Calculations on Ru substituting for Cd in CdCN2 in R-3m (1 in 8) with optB86b-vdW (remark: doubtful: it includes the strain energy of another functional's geometry) yield a substitutional energy of 1.83 eV. Calculations on v(Au)× in Sr2Au3Ga6 in P31m, No. 157 (33-site supercell, all Δμ = 0 relative to the elemental phases) with SevenNet-0 (machine-learned potential) yield a defect formation energy of 1.05 eV. With BEEF-vdW, we obtain for Sn(Al) (site 2 of 2) in Ti4CuAl3 in P4/mmm, No. 123 (1 of 12 replaced) a DOS near EF (about ±0.4 eV) of 0.892 states/eV per atom. With optB86b-vdW, we obtain for the (010) surface of Be2ZnSe3 in Cc (11.3 Å film) an IP of 5.90 eV. Calculations on Nb substituting for Ta (site 3 of 3) in Ta5Ru3 in P4/mmm (1 in 20) with r2SCAN meta-GGA yield a lattice parameter a of 3.177 Å, a c-axis length of 12.93 Å, a mean dopant–neighbour distance over the 14 closest atoms of 2.976 Å and a volume change per atom of 0.075 %. With r2SCAN meta-GGA, we obtain for Mg2Ge3O8 in C2/m, No. 12 a ΔHf of -2.24 eV per atom. With HISS, we obtain for Ag2SnGeTe4 in Fmm2 a DOS near EF (about ±0.4 eV) of 0.035 states/eV per atom. With HSE06 hybrid DFT, we obtain for a Ga3NPAs(100) slab in Imm2, No. 44 (7.4 Å thick) a specific surface energy of 0.63 J m⁻². With GGA-PBEsol, we obtain for YAl6 in P4/nbm a DOS near EF (about ±0.4 eV) of 0.296 states/eV per atom. Calculations on a SrNi2Ga2(100) slab in P4/nmm, No. 129 (6.3 Å thick) with OFR2 (remark: doubtful: it includes the strain energy of another functional's geometry) yield a specific surface energy of 1.09 J m⁻². With r2SCAN meta-GGA, we obtain for the (110) surface of InGaSb2 in Pmc21 (7.7 Å film) an IP of 4.78 eV. Calculations on Mo(Pd) in C11b Ti2Pd (1 of 9 replaced) with HSE06 hybrid DFT yield a DOS near EF (about ±0.4 eV) of 0.515 states/eV per atom. With GGA-PBEsol, we obtain for LaLu3O6 in Cm, No. 8 a V/N of 13.5 Å³/atom. Calculations on Mg2Ag4Ga2OF13 in Pm (middle pair) with r2SCAN+rVV10 yield a net spin magnetic moment per cell of 2 μ_B, a largest local spin magnetic moment μ_spin of 0.437 μ_B and a pair interaction energy (negative = attractive) of -0.082 eV. With GGA-PBEsol, we obtain for the (10-10) surface of Mn3Cu4Ge2 in P-62m (12.0 Å film) a magnetic moment per atom of 1.08 μB/atom. With r2SCAN meta-GGA, we obtain for La5Si2Te in Fmmm, No. 69 (remark: doubtful: this method may have relaxed the cell to another structure than the given one) a DOS near EF (about ±0.4 eV) of 1.056 states/eV per atom.